Computed values

Sn₃Se₃S₂O, freestanding sheet
functional: DFT-PBE
remark: doubtful
IP: 6.43 eV

GeSnO₄ in Cmmm, germanium-site bismuth, 1 in 4
functional: DFT-PBE
ΔE_sub: 2.52 eV